Calculated properties

methylated amorphous SiO2 (a model of SiOCH), with 2.8 Si-CH3 and 1.4 OH per nm², carrying the product of O-H* + Ru(dmbd)(CO)3 → O-Ru(CO)3(dmbd·H)*, reaction Ru(CO)3(dmbd·H)* + H2 → RuH(CO)3* + dmbd·H2, 1.45 nm² surface unit cell, gas-phase pressure of 10 Pa by transition-state theory on rev-vdW-DF2//r2SCAN+rVV10 (remark: not checked against measurements; a higher saddle may lie on the way; one patch of a glass that a learned potential made; the slab may have a lower form) => activation energy for reaction out of the adsorbed state from the Arrhenius equation at 250 °C 1.03 eV, decadic logarithm of the rate coefficient in s⁻¹ for reaction out of the adsorbed state at 250 °C 1.5, log10(k_rev/s⁻¹) at 250 °C 5.1, lg of the reactive collision probability at the surface at 250 °C -11.2
amorphous Si₃N₄ with 4.3×10¹⁴ cm⁻² NH₂ and 4.3×10¹⁴ cm⁻² NH, reaction N-H* + Si(nPr)(OMe)3 → N-Si(nPr)(OMe)2* + MeOH (Si(nPr)(OMe)3 = trimethoxy(propyl)silane), 1.16 nm² surface unit cell, gas-phase pressure of 10 Pa by transition-state theory on HSE06-D3(BJ)//r2SCAN+rVV10 (remark: r2SCAN+rVV10 missed its lab check on sticking probabilities; its edge-sharing tetrahedra may be unusually reactive; one patch of a glass that a learned potential made; the slab has a lower form) => activation energy for reaction out of the adsorbed state from the Arrhenius equation at 250 °C 1.31 eV, decadic logarithm of the rate coefficient in s⁻¹ for reaction out of the adsorbed state at 250 °C -1.7, log10(k_rev/s⁻¹) at 250 °C -1.1, lg of the reactive collision probability at the surface at 250 °C -13.0
clean Ru(0001), reaction Ru(EtCp)2 → C14H17Ru* + H* (by C-H scission; Ru(EtCp)2 = bis(ethylcyclopentadienyl)ruthenium) at a full inhibitor layer of butylamine (bound by BuNH2 → C4H10N* + ½ H2; 2.5 per nm²), 1.57 nm² surface unit cell, gas-phase pressure of 10 Pa by transition-state theory on optB88-vdW//r2SCAN+rVV10 (remark: not checked against measurements; an unconfirmed saddle; with estimated vibrations) => activation energy for reaction out of the adsorbed state from the Arrhenius equation at 250 °C 0.98 eV, decadic logarithm of the rate coefficient in s⁻¹ for reaction out of the adsorbed state at 250 °C 3.4, log10(k_rev/s⁻¹) at 250 °C 5.9, lg of the reactive collision probability at the surface at 250 °C -5.9
bare TiN(100), reaction Mo(NMe2)4 → C8H23MoN4* + H* (by C-H scission, on the surface's metal atoms; Mo(NMe2)4 = tetrakis(dimethylamido)molybdenum) at a full inhibitor layer of bis(dimethylamino)dimethylsilane (bound by SiMe2(NMe2)2 → SiC4H12N* + C2H6N*; 1.1 per nm²), 1.78 nm² cell, gas at 10 Pa by transition-state theory on r2SCAN+rVV10 (remark: not checked against measurements; its electronic state is in doubt; with estimated vibrations) => activation energy for reaction out of the adsorbed state from the Arrhenius equation at 250 °C 1.68 eV, base-10 logarithm of the Arrhenius A factor for reaction from the adsorbed precursor state in s⁻¹ at 250 °C 8.0, decadic logarithm of the rate coefficient in s⁻¹ for reaction out of the adsorbed state at 250 °C -8.1, lg of the reactive collision probability at the surface at 250 °C -20.5
clean W(110), reaction Hf(OtBu)4 → C16H35HfO4* + H* (by C-H scission; Hf(OtBu)4 = tetrakis(tert-butoxo)hafnium) at a full inhibitor layer of butanal (bound by butanal → C4H7O* + ½ H2; 4.0 per nm²), 1.48 nm² surface unit cell, gas-phase pressure of 10 Pa by transition-state theory on optB88-vdW//r2SCAN+rVV10 (remark: not checked against measurements; with estimated vibrations) => activation energy for reaction out of the adsorbed state from the Arrhenius equation at 250 °C 2.49 eV, decadic logarithm of the rate coefficient in s⁻¹ for reaction out of the adsorbed state at 250 °C -14.2, log10(k_rev/s⁻¹) at 250 °C 7.1, lg of the reactive collision probability at the surface at 250 °C -26.1
amorphous HfO₂ surface with an OH density of 6.7 nm⁻², reaction OH* + MeSH → SMe* + H2O (MeSH = methanethiol), 1.19 nm² surface unit cell, gas-phase pressure of 10 Pa by transition-state theory on optB88-vdW//r2SCAN+rVV10 (remark: r2SCAN+rVV10 missed its lab check on sticking probabilities; an unconfirmed saddle; one patch of a glass that a learned potential made; the saddle may be that of another motion; with estimated vibrations) => activation energy for reaction out of the adsorbed state from the Arrhenius equation at 250 °C 0.48 eV, decadic logarithm of the rate coefficient in s⁻¹ for reaction out of the adsorbed state at 250 °C 8.8, lg of the reactive collision probability at the surface at 250 °C -2.4